DFT results

Within DFT-r2SCAN, Al3Dy [R-3m, No. 166] is found to have an average atomic basin volume of dysprosium from Bader analysis of 17.5 Å^3 and an average atomic basin volume of aluminum from Bader analysis of 19.7 Å^3.
Within r²SCAN+rVV10, NbAgCs2Se4 [Fddd, No. 70] is found to have an average atomic basin volume of cesium from Bader analysis of 39.2 Å^3, an average atomic basin volume of silver from Bader analysis of 23.0 Å^3, an average atomic basin volume of niobium from Bader analysis of 15.3 Å^3 and an average atomic basin volume of selenium from Bader analysis of 39.7 Å^3.